Calculated properties

Bi$_{3}$Sn$_{3}$AuPd [R3m] / r2SCAN / magnetic moment 0.0 μB/atom
HfCo3B [Pm-3m] / r2SCAN / magnetic moment 0.0 μB/atom
SrBaO$_{2}$ [P-6m2] / HSEsol / magnetic moment 0.0 μB/atom
Tc$_{4}$Cu$_{3}$O$_{12}$ [Im-3] / r2SCAN / magnetic moment 0.1 μB/atom
WCrCa$_{2}$O$_{6}$ [P2$_{1}$/c] / r2SCAN+U / magnetic moment 0.0 μB/atom
PbNaCs$_{2}$F$_{6}$ [Fm-3m] / r2SCAN / magnetic moment 0.0 μB/atom
RuMnBr$_{5}$ [C2] / r2SCAN+U+rVV10 / magnetic moment 0.0 μB/atom
Ga$_{5}$CuTe$_{8}$ [P-42m] / r2SCAN+rVV10 / magnetic moment 0.0 μB/atom
NaIO$_{4}$ [Pnc2] / r2SCAN / magnetic moment 0.0 μB/atom
CoNiSe$_{2}$ [Pmma] / r2SCAN / magnetic moment 0.2 μB/atom
Cu$_{4}$Y$_{4}$K$_{2}$Se$_{9}$ [C2/m] / r2SCAN / magnetic moment 0.0 μB/atom
CrVO4-type AlPO$_{4}$ / r2SCAN0 / magnetic moment 0.0 μB/atom
Sr4Hg3Tl [P4/mmm] / r2SCAN / magnetic moment 0.0 μB/atom
zircon (ZrSiO$_{4}$) / PBE0 / magnetic moment 0.0 μB/atom
Ba2Mn(HPO4)2(H2PO4)2 [P21/c] / r2SCAN+U+rVV10 (remark: the magnetic order is undecided) / magnetic moment 0.2 μB/atom
BaCoFe6O11 [R-3m] / r2SCAN+U / magnetic moment 0.4 μB/atom; vs experiment: saturation moment per atom = 0.258 μB (Y-type, 0 K)
MoHfBa$_{2}$O$_{6}$ [P4/mmm] / r2SCAN+U (remark: the magnetic order is undecided) / magnetic moment 0.0 μB/atom
Ni$_{7}$Zr$_{2}$ [C2/m] / PBE / magnetic moment 0.0 μB/atom
LaKCs$_{2}$F$_{6}$ [Fm-3m] / PBE / magnetic moment 0.0 μB/atom
1T-HfSe2 [P-3m1] / r2SCAN+D4 / magnetic moment 0.0 μB/atom
palmierite-type Nb$_{2}$Ba$_{3}$O$_{8}$ / r2SCAN / magnetic moment 0.0 μB/atom
InVRh$_{2}$ [Fm-3m] / PBE / magnetic moment 0.5 μB/atom
Fe$_{2}$Cs$_{3}$Cl$_{9}$ [P-3m1] / r2SCAN+rVV10 / magnetic moment 0.0 μB/atom
Zn$_{7}$Cs$_{4}$Te$_{5}$O$_{24}$ [P312] / r2SCAN+rVV10 / magnetic moment 0.0 μB/atom
PdCuO$_{2}$ [I4$_{1}$/amd] / r2SCAN / magnetic moment 0.0 μB/atom
Tl$_{2}$PdEu [Cmcm] / PBE / magnetic moment 1.8 μB/atom
LaCsTe$_{2}$I [P-3m1] / r2SCAN+rVV10 / magnetic moment 0.0 μB/atom
Bi$_{2}$Pb$_{3}$Ca$_{8}$Cs$_{2}$ [I4/mmm] / PBE / magnetic moment 0.0 μB/atom
Ni$_{9}$ThSi$_{4}$ [Ima2] / r2SCAN / magnetic moment 0.0 μB/atom
Mg3P2 [Ia-3] / r2SCAN / magnetic moment 0.0 μB/atom
Ag$_{2}$SrO$_{4}$ [Cmmm] / r2SCAN / magnetic moment 0.0 μB/atom
Cr$_{2}$Ba$_{6}$O$_{9}$ [R32] / r2SCAN / magnetic moment 0.0 μB/atom